crystal & space group & system & method & remark & result \\
\hline
C & Fd-3m & interstitial Cr, in the lowest form on its migration path & DFT-HSE06 & a rival form or path lies close; the same calculation in r2SCAN missed its lab check & lowest principal elastic dipole moment at charge 0 (positive sign: defect expands the lattice) 22.1 eV; intermediate eigenvalue of the elastic dipole tensor in charge state 0 (positive for lattice expansion) 43.1 eV; largest eigenvalue of the defect force-dipole tensor at charge 0 (positive when the defect expands the lattice) 81.3 eV \\
gaseous Sb(SiH3) & - & name: (silyl)antimony & ωB97M-V//ωB97X-D3(BJ) & - & Sb 5p weight in the excess-electron MO of the relaxed anion 92 %; H 1s weight in the excess-electron MO of the relaxed anion 5 %; root-mean-square radius of the excess electron's orbital at the optimized anion geometry 2.0 Å \\
SiH$_{2}$I$_{2}$_ads → SiH$_{2}$I_ads + I_ads on silicon-terminated CoSi$_{2}$(111) & - & - & optB88-vdW//rev-vdW-DF2 & not checked against measurements & ΔE of reaction with adsorbates at infinite separation -1.15 eV \\
TiN & Fm-3m & free-standing 0.21 nm thick (100) film, 1 atomic layer & PBEsol on rescaled r2SCAN geometries & not checked against measurements & formation energy per atom relative to the parent bulk crystal at 0 K 1.177 eV/atom; energy relative to bulk, normalised to the nominal surface area (T = 0 K) 2.13 J/m^2 \\
otherwise H-passivated Si(001)-(2×1) surface & - & band of the C-Si stretch of SiH2 bonded to C and Cl (mixed with the skeletal bend at C bonded to four Si; one mode per cell) at the reacting site after the step SiH2Cl2(g) → SiH2Cl* + Cl* (at the two atoms of one dimer (bare Si and bare C)), 2.4 nm² cell & DFT-PBEsol & the product may have lower forms & average bond length for the stretching mode 1.889 Å \\
Ga dangling bond (backed by three N) with Si in place of the Ga near the interface of Al2O3 on Al0.25Ga0.75N(0001) & - & 0.8 Å into the Al0.25Ga0.75N from interface 1, the Ga face, (0001), of Al0.25Ga0.75N against Al2O3 & TASK & one site in one model; the same calculation in HSE06 missed its lab check & E$_{t}$ − E$_{v}$ (+1/0), Al$_{0.25}$Ga$_{0.75}$N 2.49 eV \\
substitutional Ta at the Si site 3.0 Å below the Co/Si-terminated CoSi(100) surface & - & - & RPBE on rescaled rev-vdW-DF2 geometries & the same calculation in rev-vdW-DF2 missed its lab check on pure metals; the clean slab may be magnetic & E$_{sub}$ (Ta replacing Si, solid Ta and Si as references) 1.18 eV \\
bare anatase TiO$_{2}$(101) surface & - & reaction Ti* + MoF6(g) → [1 Mo in Ti's place, with 2 F adsorbed]* + TiF4(g) at a top Ti atom (originally bonded to 5 O), 1.55 nm² cell & RPBE//r2SCAN+rVV10 & not checked against measurements & conversion reaction energy -2.12 eV \\
a-InGaZnO$_{4}$ at a low density of 5.53 g/cm³ & - & Zn atom (bonded to 4 O; 3.67 Å from the defect) at an O vacancy (charge 0; the missing O was bonded to 1 In and 2 Ga; nearest metals Ga at 1.6 Å, In at 1.7 Å, Ga at 2.5 Å, Zn at 3.0 Å and Ga at 3.5 Å) & HSE06 on r2SCAN geometries & such values missed their lab check; a learned potential made the glass & ⁶⁷Zn NMR quadrupolar coupling parameter C_Q -15.5 MHz \\
O vacancy holding two H in amorphous In-Zn oxide (In:Zn = 1:1) & - & mean over sites & DD-PBE0 & a learned potential made the glass; not checked against measurements; a larger cell would probably lower r2SCAN's barrier at most sites & lowest single-step barrier for H$_{2}$ formation from two metal-bound H atoms in charge state 0 1.26 eV; lowest single-step barrier from two metal-bound H atoms to one metal-bound H and a hydroxyl in charge state 0 1.06 eV \\
ferroelectric orthorhombic HfO$_{2}$ & - & F–Si defect pair ($\mathrm{F_{O}}$–$\mathrm{Si_{Hf}}$), in its lowest form at each charge & DFT-HSE06 & its two charges lie on unlike sites or axes; not checked against measurements & thermodynamic transition level ε(+1/-1) relative to the valence band maximum at a hydrostatic volumetric strain of -1.5% 5.062 eV; thermodynamic transition level ε(+1/-1) relative to the valence band maximum at a hydrostatic volumetric strain of +1.5% 4.969 eV; CTL (+1/-1) referenced to the valence band edge, -2% in-plane biaxial strain on (001) 5.055 eV; CTL (+1/-1) referenced to the valence band edge, +2% in-plane biaxial strain on (001) 4.963 eV; (+1/-1) charge transition level above the VBM at -1% strain under uniaxial stress along [100] 4.991 eV; (+1/-1) charge transition level above the VBM at +1% strain under uniaxial stress along [100] 5.036 eV \\
[Al(C$_{3}$H$_{3}$O$_{4}$)(H$_{2}$O)$_{4}$]²⁺ in aqueous solution & - & octahedral, singlet, ligand bound by 2 carboxyl O, protonated at carboxyl O; ligand, in any protonation state: malonate & B3LYP-D4/C-PCM with no outer waters & - & length of the O–H bond to the most positive H atom 0.973 Å; zero-point energy 445.3 kJ mol⁻¹; Al coordination number 6 \\
an isolated pair of neutral Na and Mg atoms & - & lowest electronic state found, the interaction energy over the bare nuclei's repulsion & scalar-relativistic r2SCAN & not checked against measurements & screening function at an interatomic distance of 1.4 Å 0.00631; screening function at an interatomic distance of 1.5 Å 0.00521; screening function at an interatomic distance of 1.6 Å 0.00439; screening function at an interatomic distance of 1.8 Å 0.00319; screening function at an interatomic distance of 2 Å 0.00218; screening function at an interatomic distance of 2.2 Å 0.00136 \\
amorphous SiO2 with 4.1 OH per nm² & - & etch step (*O)3Si(OH) + HF(g) + H2O(g) → (*O)3SiF + H2O(g) + H2O(g) (HF replacing OH, with H2O as the proton's relay), at a site where one Si atom starts bonded to O at 1.59, O at 1.61, O at 1.64, O at 1.65 Å, 1.45 nm² cell & transition-state theory on ωB97M-V//r2SCAN+rVV10 & r2SCAN+rVV10 missed its lab check on barriers; one patch of a glass that a learned potential made; one site of one small amorphous model; the surface is metastable, as it has a lower form & lg(k/s⁻¹) at 25 °C, reactant already adsorbed -8.4; lg(k/s⁻¹) at 250 °C, reactant already adsorbed 0.2; lg(k/s⁻¹) at 600 °C, reactant already adsorbed 4.8 \\
wurtzite AlN doped with 16.7% Lu on the cation sites & - & (0001) film at +1% biaxial strain, one quasi-random Al40Lu8N48 cell, lowest unconstrained path found for polarization reversal in 48 formula units & HSE06 on r2SCAN+rVV10 geometries & not checked against measurements & switching barrier E$_{b}$ 68.7 meV per formula unit \\
oxidative attack of peracetic acid on the Si–Ge bond of SiH(GeH$_{3}$)(OH)–GeH$_{3}$ (a cluster mimicking SiGe) in aqueous medium & - & 3 further explicit waters, etchant at 1 mol/L, multistep oxidation & PBE0-D3(BJ)/SMD//B3LYP-D4 & this method missed its lab check; in ωB97M-V/SMD it lies below a neighboring minimum, so is no barrier from that side & G$_{rel}$ of the 1st TS (Si–O formation with 2-fold H transfer, 25 °C, separated reactants as reference) 66.8 kJ mol⁻¹; ΔG(separated reactants → TS2) at 25 °C with 2 H transfers in TS2 60.6 kJ mol⁻¹ \\
bare Mo(110) & - & reaction Hf(NMe2)4 → C8H23HfN4* + H* (by C-H scission; Hf(NMe2)4 = tetrakis(dimethylamido)hafnium) at a full inhibitor layer of butanal (bound by butanal → C4H7O* + ½ H2; 5.9 per nm²), 1.54 nm² cell & rev-vdW-DF2//r2SCAN+rVV10 & not checked against measurements; a product has no bond to the surface, and might desorb & energy change of reaction from isolated reactants to adsorbed products 0.71 eV \\
an extra In atom in amorphous silicon oxycarbide with 9% C and no H & - & charge +1, mean over cells & DD-PBE0 on r2SCAN geometries & not checked against measurements; the glass is a bond-switching model; a lower path may be missing & energy barrier to migrate 10 Å from the most stable site 1.49 eV \\
wurtzite GaN doped with 25% B on the cation sites & - & stress-free, one quasi-random Ga36B12N48 cell, single domain & r2SCAN+rVV10 & this method missed its lab check & d33 piezoelectric coefficient 0.4 pm/V; d31 piezoelectric coefficient -0.7 pm/V; d15 piezoelectric coefficient -1.5 pm/V; piezoelectric strain coefficient d33,f of a laterally clamped film, along c -0.02 pm/V \\
wurtzite AlN doped with 41.7% Sc on the cation sites & - & (0001) film at -2% biaxial strain, one quasi-random Al28Sc20N48 cell & HSE06 on r2SCAN+rVV10 geometries & this method missed its lab check & calculated band gap (counting any defect levels) 4.72 eV \\
amorphous Al2O3 with 7.2 OH per nm² & - & H2O adsorbed on a full inhibitor layer of (dimethylamino)trimethylsilane (bound by SiMe3(NMe2) + H* → SiC3H9* + C2H7N; 2.7 per nm²), 1.11 nm² cell, gas at 10 Pa & transition-state theory on HSE06-D3(BJ)//r2SCAN+rVV10 & r2SCAN+rVV10 missed its lab check on layers' densities and losses; one patch of a glass that a learned potential made; the slab has a lower form & log₁₀ of the equilibrium fractional surface coverage of the undissociated molecule at 250 °C, reactions excluded -5.7 \\
hexagonal CuBa & P6$_{3}$/mmc & r2SCAN structure & LAK + Boltzmann transport with a constant relaxation time & the same calculation in r2SCAN missed its lab check on Hall coefficients for a constant mean free path; without dispersion, so weakly bound layers or chains may lie too far apart; a component's sign depends on the scattering that is assumed & ordinary R$_{H}$ at 295 K (H ∥ a, low-field limit, negative if electron-like) -0.829 ×10⁻¹⁰ m³/C; low-field ordinary Hall coeff. (295 K, B ∥ c, n-type negative) -2.25 ×10⁻¹⁰ m³/C; low-field ordinary Hall constant at 295 K, averaged over field directions (positive if hole-like) -1.30 ×10⁻¹⁰ m³/C \\
polar orthorhombic (Pca21) ZrO2 with Ca on 3.12% of the cation sites and compensating vacancies on 1.56% of the O sites & - & (001) film at +2% biaxial strain, one quasi-random Zr31CaO63 cell, uniform polarization reversal through the tetragonal structure & HSE06 on r2SCAN+rVV10 geometries & the tetragonal structure is no minimum here, so the path may pass by others & calculated band gap (at the transition state) 5.36 eV \\
orthorhombic Pca2_1 HfO$_{2}$ with Gd and Sc on 3.12% and 3.12% of the cation sites and compensating V_O on 1.56% of the O sites & - & stress-free, one quasi-random Hf30GdScO63 cell, uniform polarization reversal with the polar and spacer layers swapping roles & r2SCAN+rVV10 & this method missed its lab check; another path to the same state is lower; real films switch at far lower fields & intrinsic switching field from the maximum slope of the energy path, forward 17.9 MV/cm; intrinsic switching field from the maximum slope of the energy path, backward 14.5 MV/cm \\